DFT results

- Ca2 Cu1 P3 Zn2 (P63/mmc, hexagonal), neutral v_Zn, Zn-rich growth conditions: r²SCAN formation energy 0.79 eV
- Ag16Zn8TiSi7O32 (P1): r2SCANh theoretical band-gap energy 1.95 eV